compound; symmetry; case; theory; remark; result
TaPd(110) slab; P4/mmm, #123; film thickness 11.8 Å; LDA; -; density of states within about 0.2 eV of the Fermi energy 0.905 states/eV per atom
L10 PtHg(110) slab; -; film thickness 8.4 Å; r²SCAN; -; density of states within about 0.2 eV of the Fermi energy 0.349 states/eV per atom
α-VIr; Cmmm; (100) surface, 5.8 Å film; HSE06; -; density of states within about 0.2 eV of the Fermi energy 0.521 states/eV per atom
Y2AuCuSi2(11-20) slab; P-6m2, #187; film thickness 8.3 Å; r2SCAN+SOC; doubtful; density of states within about 0.2 eV of the Fermi energy 0.233 states/eV per atom
CaIr2GaSi; P4/nmm, #129; -; HSE06; -; density of states within about 0.2 eV of the Fermi energy 0.242 states/eV per atom
TaRh2(001) slab; Pnma, #62; film thickness 8.2 Å; HSE06; -; density of states within about 0.2 eV of the Fermi energy 0.447 states/eV per atom
HfTi2Se; -; (110) thin film, roughly 10 angstroms thick, using the ordered phase's crystallographic axes; HSE06; -; density of states within about 0.2 eV of the Fermi energy 0.417 states/eV per atom
Mg8Ga; I4/mmm, #139; -; SOGGA; -; density of states within about 0.2 eV of the Fermi energy 0.391 states/eV per atom
SrPtSb; P-6m2; (11-20) surface, 11.3 Å film; MS-B86bl; -; density of states within about 0.2 eV of the Fermi energy 0.466 states/eV per atom
V5Ru2(001) slab; C2/m, #12; film thickness 13.1 Å; r²SCAN; -; density of states within about 0.2 eV of the Fermi energy 0.811 states/eV per atom
Zr4Ag; I4/mmm; (001) surface, 10.6 Å film; r²SCAN; -; density of states within about 0.2 eV of the Fermi energy 0.972 states/eV per atom
Sr4ZnIn; P4/mmm, #123; -; HSE06; -; density of states within about 0.2 eV of the Fermi energy 0.715 states/eV per atom
Fe10Si; -; (100) thin film, approximately 10 Å thick, with Co on the outermost Fe sites; PBEsol; -; "density of states within about 0.2 eV of the Fermi energy 0.925 states/eV per atom; spin polarization near the Fermi level -14.28 %; largest local spin magnetic moment μ_spin 2.777 Bohr magnetons"
Sr6InAl; I4/mmm; -; TM; -; density of states within about 0.2 eV of the Fermi energy 0.991 states/eV per atom
Rh5Cu(010) slab; C2/m, #12; film thickness 5.6 Å; r2SCAN+D3(BJ)-ATM; -; density of states within about 0.2 eV of the Fermi energy 1.695 states/eV per atom
SrMg2PtGa; -; (100) thin film, approximately 9 Å thick; AM05; -; density of states within about 0.2 eV of the Fermi energy 0.523 states/eV per atom
HfZr2Rh3(010) slab; Immm, #71; film thickness 8.7 Å; r2SCAN+SOC; -; density of states within about 0.2 eV of the Fermi energy 0.773 states/eV per atom
La2AsSe; P4/mmm; -; HISS; -; "density of states within about 0.2 eV of the Fermi energy 0.300 states/eV per atom; average Fermi velocity 8.502 10⁵ m/s"
Nb4Pt; C2/m, #12; -; PBEsol; -; density of states within about 0.2 eV of the Fermi energy 0.804 states/eV per atom
Sc2Co3Ga(10-10) slab; P6_3/mmc, #194; film thickness 4.3 Å; r2SCAN+rVV10; -; "density of states within about 0.2 eV of the Fermi energy 0.547 states/eV per atom; spin polarization near the Fermi level -29.09 %; largest local spin magnetic moment μ_spin 1.920 Bohr magnetons"
YNi2Zn; Pmma; (001) surface, 13.0 Å film; r2SCAN+rVV10; -; density of states within about 0.2 eV of the Fermi energy 0.609 states/eV per atom
EuCoGe3(100) slab; I4mm, #107; film thickness 6.4 Å; PBEsol; doubtful; "density of states within about 0.2 eV of the Fermi energy 1.391 states/eV per atom; spin polarization near the Fermi level 53.31 %"
monoclinic NiCo2Se4(001) slab; -; film thickness 5.3 Å; PBEsol; -; density of states within about 0.2 eV of the Fermi energy 1.044 states/eV per atom
MgY2Ga2(100) slab; P4/mbm, #127; film thickness 7.3 Å; HSE06; doubtful; density of states within about 0.2 eV of the Fermi energy 0.709 states/eV per atom